Calculated properties

Al(CH3)Br2 on Al-terminated Al3Ti(110) by rev-vdW-DF2 (remark: this method missed its lab check) → adsorption energy (negative if bound) -1.87 eV, formation energy (against Al(s), HBr(g), CH4(g) and H2(g)) -3.38 eV
low-cristobalite SiO2(101) carrying 4.9 single silanol (≡Si–OH) sites per nm², etch step (*O)2Si(OH)2 + HCOOH(g) → (*O)Si(OCHO)(OH)2 + *OH (HCOOH breaking the Si-O back bond; once the site has reacted with 1 H2O), computational cell spanning 1.63 nm² in the surface plane by r²SCAN+rVV10 (remark: charges from the smooth valence density) → Bader charge of the reacting Si atom at the transition state 3.23 e, Bader charge of the reacting H atom at the transition state 0.69 e
Ruddlesden-Popper-type Sr3Ti2O7 with hafnium substituting for 2 of the titanium atoms in 2 formula units, lowest arrangement found, stress-free, space group Cc, the ideal Ruddlesden-Popper cell's axes a ≤ b, single domain at 0 K and fixed strain by LDA (remark: the same calculation in r2SCAN+rVV10 missed its lab check; the cell is polar, so this may be a frozen ferroelectric's response) → mean static permittivity 47.9, static permittivity along a 62.2, static permittivity along b 62.2, static permittivity along c 19.4
gaseous GaMe(O2CH), name: (formato)(methyl)gallium by ωB97M-V//ωB97X-D3(BJ) → Ga 4s share of the extra electron's orbital in the relaxed anion 33 %, Ga 4p share of the extra electron's orbital in the relaxed anion 31 %, C 2p share of the extra electron's orbital in the relaxed anion 22 %, share of the extra electron's orbital in the relaxed anion that lies outside the free atoms' occupied shells 4 %, root-mean-square radius of the extra electron's orbital in the relaxed anion 2.0 Å
hafnium zirconate (HfZrO4) (Pc), interstitial sulfur atom, alloy with ordered site occupancies, in the most stable geometry found along its diffusion pathway by PBEsol (remark: a rival form or path lies close; not checked against measurements) → lowest principal value of the elastic dipole (positive if it expands the crystal) (charge +2, Fermi level at the valence band top) 4.5 eV, middle principal value of the elastic dipole (positive if it expands the crystal) (charge +2, Fermi level at the valence band top) 17.4 eV, highest principal value of the elastic dipole (positive if it expands the crystal) (charge +2, Fermi level at the valence band top) 31.2 eV
acetylacetone (enol) adsorbed on fluorinated bixbyite In2O3(111), with 3.4 bridging F per nm², coverage 0.56 per nm², reacted: split into C5H7O2 (on In) and H (on O), 1 O-H bond opened by RPBE-D3//r²SCAN+rVV10 (remark: not checked against measurements; other products may be lower) → reactive adsorption energy from the gas (negative if exothermic) -1.25 eV
4H-carborundum, nitrogen substituting for carbon complexed with an interstitial fluorine atom, 4H polytype, charge +1, spin 1/2, on the quasi-cubic site of C, about Cs symmetry, nucleus: Si with 4 C at 1.87 to 1.91 Å, 2.44 Å from the atom with the most spin by HSE06 (remark: this charge is never the stable one; the isotropic part lacks core polarization) → isotropic ²⁹Si hyperfine coupling a -20.9 MHz, axial ²⁹Si hyperfine coupling b (A∥ = a + 2b) -0.28 MHz
gas-phase dissociative ionization e⁻ + GeCl2(py) → GeCl(py) + Cl⁺ + 2 e⁻, py: pyridine by r²SCAN-D4//ωB97X-D3(BJ) (remark: not checked against measurements) → thermochemical threshold energy at 0 K 16.93 eV
the reaction Al(CH3)3Cl* + Rh(PF3)2* → Rh(CH3)(PF3)2* + Al(CH3)2Cl* on Rh(211) by r²SCAN+rVV10//rev-vdW-DF2 (remark: this method puts whole depositions too far uphill; a pose with a barely broken bond is lower; the slab's lower magnetic state isn't used) → reaction energy (each species adsorbed separately) -1.08 eV
[Ga(C5H7O2)(OH)(H2O)3]⁺ in aqueous solution, octahedral, singlet, ligand bound by 2 carbonyl O; ligand, in any protonation state: acetylacetonate by ωB97M-V/SMD//B3LYP-D4 with no outer waters → lowest Wiberg bond order from Ga to the ligand's carbonyl O 0.44, highest Wiberg bond order from Ga to the ligand's carbonyl O 0.46, Wiberg bond order from Ga to hydroxide 0.66, lowest Wiberg bond order from Ga to water 0.32, highest Wiberg bond order from Ga to water 0.33
decomposition C2H5* → CH3CH* + H* over Al-terminated γ-TiAl(110) by optB88-vdW//rev-vdW-DF2 (remark: the same calculation in rev-vdW-DF2 missed its lab check) → activation barrier from the adsorbed reactant 0.87 eV
AlH(N(CH3)2)* → Al(N(CH3)2)* + H* on the Al/Rh-terminated RhAl(110) surface by rev-vdW-DF2 (remark: this method missed its lab check) → activation barrier from the adsorbed reactant 0.03 eV
amorphous multicomponent oxide with In, Ga and Zn cations in a mole ratio of 1:3:2, In atom (neighbours O at 2.05, 2.11, 2.19, 2.21, 2.27 and 2.39 Å; nearest metal Ga at 2.99 Å), defect-free quenched configuration #2 by r²SCAN ΔSCF (remark: not checked against measurements; a learned potential made the glass) → core-level In 3d binding-energy shift (relative to its element's mean in the defect-free film) -0.34 eV
Ti(0001) with a terrace Br density of 0.8 per nm², etch step *TiBr2 + *Br → TiBr3(g) (the Ti is an adatom, and takes Br from the terrace), simulation cell with a 1.19 nm² cross-section parallel to the surface by r²SCAN+rVV10 (remark: not checked against measurements; other bonds change too; r2SCAN+rVV10's magnetism here may be an artefact) → reaction energy (to the adsorbed products, before desorption) 0.15 eV
gas-phase reaction SeCl(OEt) → SeCl + OEt by a collision-limit estimate on ωB97M-V//PBE0-D3(BJ) (remark: not checked against measurements) → log10 of an upper bound on the high-pressure rate constant in s⁻¹ (200 °C) -6.1, log10 of an upper bound on the high-pressure rate constant in s⁻¹ (300 °C) -1.8, log10 of an upper bound on the high-pressure rate constant in s⁻¹ (400 °C) 1.2
F/a-Al2O3 at 7.2 F atoms nm⁻², surface O atom (bonded to O and 3 Al; 3.6 Å below the adsorbate-free surface's top heavy atom) beside reacted XeF2 (split into Xe (with no bond to the surface) and 2 × F (on Al)), θ = 0.90 nm⁻² by r²SCAN ΔSCF on r²SCAN+rVV10 geometries (remark: its lab check passed, but had no case like this; one small patch, and a learned potential made the glass; the surface is metastable, as it has a lower form; other products may be lower) → initial-state part of the O 1s shift (relative to the substrate's own line) 2.26 eV